Simulation summary

compound, space group, system, functional, remark, result
α-quartz SiO2, -, "zirconium dopant on a silicon site paired with a zirconium dopant on a silicon site, spin magnetic moments of 0 and 1 μB in charge states 0 and -1, respectively, metastable in charge state -1", HSE06, the same atoms are lower as another defect; the pair isn't bound at some charges; one vibration describes it poorly; such values missed their lab check, "S_HR in charge state 0, from the geometry of charge state -1 73; ħΩ (charge 0, 0/-1 configuration coordinate) 15 meV; ħΩ (charge -1, 0/-1 configuration coordinate) 18 meV; emission FWHM at 0 K for hole capture in charge state -1 0.55 eV"
hexagonal La2O3, P-3m1, "Ni on La's site, net spin 5 μB at charge +2 and 4 μB at charge +1", DD-r2SCAN, the same atoms are lower as another defect; the spin is unsure; one vibration describes it poorly; such values missed their lab check, "S_HR in charge state +2, from the geometry of charge state +1 51; ħΩ (charge +2, +2/+1 configuration coordinate) 16 meV; S_HR in charge state +1, from the geometry of charge state +2 55; ħΩ (charge +1, +2/+1 configuration coordinate) 20 meV; photoluminescence linewidth at 0 K for recombination of a conduction-band electron with the defect in charge state +2 0.44 eV"
4H-SiC, P6_3mc, "boron dopant on a carbon site paired with the hydrogen interstitial, C(k) site, total magnetization 1 μ_B (q = -1) and 0 μ_B (q = -2)", DD-r2SCAN, one charge is never the lowest (negative U); the pair isn't bound at some charges; one vibration describes it poorly; from an extrapolated curve; such values missed their lab check, "S_HR in charge state -2, from the geometry of charge state -1 17"